r²SCAN+rVV10 gives orthorhombic Cs₂Ag₂TiTe₄ [C222] a mean atomic volume of 35.2 Å³/atom. DFT (r2SCAN) predicts that orthorhombic BaHgCdBi₂ [Pnma] has a mean atomic volume of 33.6 Å³/atom. DFT (r2SCAN) predicts that cubic MnIrP [F4̄3m] has a mean atomic volume of 14.2 Å³/atom. DFT (PBE) gives tetragonal LiGd₄Zn [P4/mmm] a mean atomic volume of 27.9 Å³/atom. r²SCAN+rVV10 gives orthorhombic K₂MnO₃ [Cmcm] a mean atomic volume of 16.2 Å³/atom. rev-vdW-DF2 gives AuCl [Cmcm] a mean atomic volume of 25.0 Å³/atom. r²SCAN+U gives cubic MgCoFe₄O₈ [F4̄3m] a mean atomic volume of 10.8 Å³/atom. DFT (r2SCAN) predicts that Sc3GeC [Pm-3m] has a mean atomic volume of 17.4 Å³/atom. DFT (r2SCAN) gives cubic NaSr₂Cd [Fm3̄m] a mean atomic volume of 37.5 Å³/atom. r²SCAN+U gives NaCr2O4 [Pnma] a mean atomic volume of 9.8 Å³/atom. DFT (r2SCAN) gives orthorhombic LiMgSbO₄ [Imma] a mean atomic volume of 11.3 Å³/atom. DFT (r2SCAN) gives orthorhombic La₂NiCu₃ [Pmm2] a mean atomic volume of 20.2 Å³/atom.